We ran optB88-vdW//r2SCAN+rVV10 on trimethylamine adsorbed on bare Ru(0001) (1.01 nm² cell) (remark: not checked against measurements) and found that its ΔE$_{ads}$ for the molecularly adsorbed state (negative = stable) is -1.32 eV.
When bis(cyclopentadienyl)dihydridomolybdenum adsorbed on a full inhibitor layer of bis(dimethylamino)dimethylsilane (bound by SiMe2(NMe2)2 + H* → SiC4H12N* + C2H7N; 1.8 per nm²) on a-Al$_{2}$O$_{3}$ slab with 7.2 surface OH per nm² (1.11 nm² cell) is calculated with rev-vdW-DF2//r2SCAN+rVV10 (remark: not checked against measurements; one patch of a glass that a learned potential made; the slab has a lower form), the ΔE$_{ads}$ for the molecularly adsorbed state (negative = stable) is -0.54 eV.
We ran optB88-vdW//r2SCAN+rVV10 on tricarbonyl(trimethylenemethane)ruthenium adsorbed on a full inhibitor layer of butylphosphonic acid (bound by BuPO3H2 → PC4H10O3* + ½ H2; 5.9 per nm²) on bare Mo(110) (1.54 nm² cell) (remark: not checked against measurements) and found that its ΔE$_{ads}$ for the molecularly adsorbed state (negative = stable) is -0.44 eV.
When aniline adsorbed on β-Si$_{3}$N$_{4}$(0001) (surface coverage per nm²: 6.0 Cl, 6.0 NH) (1.50 nm² cell) is calculated with optB88-vdW//r2SCAN+rVV10 (remark: not checked against measurements), the ΔE$_{ads}$ for the molecularly adsorbed state (negative = stable) is -0.51 eV.